Calculated properties

- Y2O3 in P-421c, +2.4% biaxial strain in the (110) plane, other dimensions held: r2SCAN mean NN distance 2.186 Å, shortest bond length from Y to its first coordination sphere 2.172 Å, longest Y–neighbour distance in the first coordination sphere 2.363 Å
- ZrGeSi$_{2}$O$_{8}$ in C2, monoclinic: r2SCAN calculated energy band gap 5.27 eV